Calculated properties

Formula & System & Theory & Remark & Result \\
\hline
Si vacancy near the interface of coherently strained Ge on Si(001) & 0.7 Å into the Si from interface 1, at a site bonded to 2 Ge + 2 Si & r2SCAN & one site in one model; shallow levels aren't counted; a nearby site is lower; a lower state of another sort isn't counted & defect charge stable across the Ge bandgap -2 e \\
gas-phase abstraction Rh(EtCp)(cod) + OH → Rh(cyclo[C(CHCH3)CHCHCHCH])(cod) + H2O & cod: 1,5-cyclooctadiene & ωB97X-D3(BJ) & - & reacting C-H bond length in reactant 1 1.10 Å; Mayer bond order of the reacting C-H bond in the first reactant 0.93; q$_{Hirshfeld}$(Rh) in the first reactant 0.35 e; q$_{Hirshfeld}$(C) at the reaction site in the first reactant -0.07 e \\